Computed values

| formula | space group | theory | bulk modulus B0 [GPa] |
|---|---|---|---|
| rhombohedral Al1 Ga2 In2 N5 | R3m, No. 160 | PET-OMat-S (machine-learned potential) | 145 |